Simulation summary

With DFT (r2SCAN), we obtain for an ordered alloy with Sc on 1 of 8 Ga sites in GaAs (F-43m) (Ga7ScAs8 (F-43m), uncharged cell, stretched in the [111] direction with all other strains free to relax) a d_min(Ga–As) at peak stress (neighbor pairs of the unstrained lattice) of 2.44 Å, a length of the longest original Ga–As bond at the stress maximum of 2.93 Å, a d_min(Sc–As) at peak stress (neighbor pairs of the unstrained lattice) of 2.62 Å and a length of the longest original Sc–As bond at the stress maximum of 2.75 Å.